First-principles data

r²SCAN predicts that Ca₂NiAl₄Ge₂ [I4/mmm, no. 139] has an absorption of a small sphere in water (400 to 700 nm) of 8.0 μm²/μm³ and an absorption of a small sphere in water (700 to 1350 nm) of 3.7 μm²/μm³.

HSE gives AgCu₂F₈ [I222, no. 23] a calculated least direct gap of 2.21 eV.